Computed values

DFT-PBE predicts that the (11-20) facet of trigonal Na3Li3Sb2 [#156] (12.7 Å film) has an electron affinity χ of 2.81 eV. DFT-r2SCAN predicts that the (001) facet of pyrite-type RuSe2 (8.9 Å film) has an electron affinity χ of 4.31 eV. LAK gives a (10-10)-oriented slab of AlAs (about 14 Å thick) an electron affinity χ of 3.61 eV. rev-vdW-DF2 gives the (11-20) facet of trigonal Si3GeSn2 [#156] (8.2 Å film, hydrogen-capped) an electron affinity χ of 3.67 eV.